Computed values

We ran revTPSS on monoclinic ordered YIn0.5Al0.5N2 (C2/m) (remark: doubtful: it includes the strain energy of another functional's geometry) and found that its formation energy is -1.04 eV per atom.

When Sc2Ag2Cu2InGa (P-4m2) is calculated with DFT (PBEsol), the formation energy is -0.33 eV per atom.

We ran HSE06 hybrid DFT on monoclinic Y3Li2NaS6 (C2/m) and found that its formation energy is -2.06 eV per atom.

We ran HSE06 hybrid DFT on Au2CdGeSe3Te (Cm) (remark: doubtful: it includes the strain energy of another functional's geometry) and found that its formation energy is -0.24 eV per atom.

We ran r2SCAN meta-GGA on MnCo2Ni9 (P4/mmm) and found that its formation energy is -0.07 eV per atom.

When orthorhombic HgLi2SiS2Se2 (Fmm2) is calculated with revTPSS, the formation energy is -0.82 eV per atom.

When monoclinic SnNb2S6 (C2/m) is calculated with DFT-LDA (remark: doubtful: it includes the strain energy of another functional's geometry), the formation energy is -0.91 eV per atom.

We ran HSE06 hybrid DFT on tetragonal Cu2PbBaSe2F2 (P4mm) (remark: doubtful: it includes the strain energy of another functional's geometry) and found that its formation energy is -1.68 eV per atom.